We ran DFT-r2SCAN on Gd4NaH3Br8 [No. 6] and found that its density is 5.33 g cm⁻³, its energy above the lowest-energy combination of other phases is 36 meV per atom and its E_coh is 3.86 eV per atom.
We ran DFT-r2SCAN on TiSi2N4 [No. 122] and found that its density is 3.63 g cm⁻³, its energy above the lowest-energy combination of other phases is 194 meV per atom and its E_coh is 5.97 eV per atom.
We ran r²SCAN+rVV10 on CoSb2Te5 [C2/m] and found that its density is 6.67 g cm⁻³, its energy above the lowest-energy combination of other phases is 57 meV per atom, its E_coh is 2.98 eV per atom and its DOS(E_F) is 0.31 per eV per atom.
When GaInBa3P4 [No. 19] (spin-unpolarized) is calculated with DFT-r2SCAN, the density is 4.64 g cm⁻³ and the E_coh is 3.78 eV per atom.
When AgRu2P3 [No. 6] is calculated with r²SCAN+rVV10, the density is 7.51 g cm⁻³, the energy above the lowest-energy combination of other phases is 92 meV per atom and the E_coh is 5.00 eV per atom.
We ran r²SCAN+rVV10 on TiAg5S4 [No. 14] and found that its density is 6.18 g cm⁻³, its energy above the lowest-energy combination of other phases is 31 meV per atom, its E_coh is 3.79 eV per atom and its DOS(E_F) is 0.26 per eV per atom.
When Sc2Te2S [C2/m] is calculated with r²SCAN+rVV10, the density is 4.55 g cm⁻³, the energy above the lowest-energy combination of other phases is 17 meV per atom and the E_coh is 4.98 eV per atom.
When Co2CuGe3 [C2/m] is calculated with DFT-r2SCAN, the density is 8.19 g cm⁻³, the energy above the lowest-energy combination of other phases is 96 meV per atom, the E_coh is 4.14 eV per atom and the DOS(E_F) is 0.39 per eV per atom.
When Co3WN5 [P3m1] is calculated with DFT-r2SCAN, the density is 7.78 g cm⁻³, the energy above the lowest-energy combination of other phases is 129 meV per atom, the E_coh is 5.15 eV per atom and the DOS(E_F) is 0.28 per eV per atom.
We ran r²SCAN+rVV10 on ordered Sn0.5Ge0.5Sb [No. 8] (spin-unpolarized) and found that its density is 5.92 g cm⁻³ and its E_coh is 3.25 eV per atom.
We ran r²SCAN+rVV10 on Ni3Ga2Sb4 [I-42m] and found that its density is 7.47 g cm⁻³, its E_coh is 3.62 eV per atom and its DOS(E_F) is 0.23 per eV per atom.
We ran r²SCAN+rVV10 on Bi2ZnZr [No. 10] and found that its density is 9.97 g cm⁻³, its energy above the lowest-energy combination of other phases is 48 meV per atom, its E_coh is 3.45 eV per atom and its DOS(E_F) is 0.24 per eV per atom.
We ran DFT-r2SCAN on Ni2WAl [P-1] and found that its density is 10.87 g cm⁻³, its energy above the lowest-energy combination of other phases is 67 meV per atom, its E_coh is 5.53 eV per atom and its DOS(E_F) is 0.38 per eV per atom.
We ran DFT-r2SCAN on Al6Fe16GeO32 [No. 1] and found that its density is 4.80 g cm⁻³, its energy above the lowest-energy combination of other phases is 66 meV per atom and its E_coh is 5.51 eV per atom.
When AlCuYP [No. 160] is calculated with r²SCAN+rVV10, the density is 4.85 g cm⁻³, the energy above the lowest-energy combination of other phases is 270 meV per atom, the E_coh is 4.73 eV per atom and the DOS(E_F) is 0.21 per eV per atom.
We ran r²SCAN+rVV10 on Cu2SiSeO6 [No. 71] and found that its density is 5.15 g cm⁻³, its energy above the lowest-energy combination of other phases is 260 meV per atom, its E_coh is 4.52 eV per atom and its DOS(E_F) is 0.09 per eV per atom.
When GeIr2O6 [No. 60] is calculated with DFT-r2SCAN, the density is 10.06 g cm⁻³, the energy above the lowest-energy combination of other phases is 118 meV per atom, the E_coh is 5.03 eV per atom and the DOS(E_F) is 0.10 per eV per atom.
When IrCoMn2 [No. 123] is calculated with DFT-r2SCAN, the density is 11.50 g cm⁻³, the energy above the lowest-energy combination of other phases is 26 meV per atom, the E_coh is 4.88 eV per atom and the DOS(E_F) is 0.43 per eV per atom.
When FeMoF6 [P2/c] is calculated with r²SCAN+U, the density is 2.89 g cm⁻³ and the energy above the lowest-energy combination of other phases is 33 meV per atom.
We ran DFT-r2SCAN on Tc2MoZn2N6 [No. 8] and found that its density is 7.04 g cm⁻³ and its E_coh is 4.76 eV per atom.
We ran DFT-r2SCAN on ZrMoO4 [P21/c] and found that its density is 5.85 g cm⁻³, its E_coh is 6.67 eV per atom and its DOS(E_F) is 0.082 per eV per atom.
We ran r²SCAN+rVV10 on Hg2In2Se3 [R-3m] and found that its density is 8.28 g cm⁻³, its energy above the lowest-energy combination of other phases is 26 meV per atom, its E_coh is 2.56 eV per atom and its DOS(E_F) is 0.25 per eV per atom.
When Ga2Mn4NbC3 [No. 166] is calculated with DFT-r2SCAN, the density is 7.08 g cm⁻³, the energy above the lowest-energy combination of other phases is 48 meV per atom, the E_coh is 5.01 eV per atom and the DOS(E_F) is 0.36 per eV per atom.
When Ga3BaSbO5 [No. 1] is calculated with DFT-r2SCAN, the density is 5.62 g cm⁻³, the energy above the lowest-energy combination of other phases is 70 meV per atom, the E_coh is 4.75 eV per atom and the DOS(E_F) is 0.08 per eV per atom.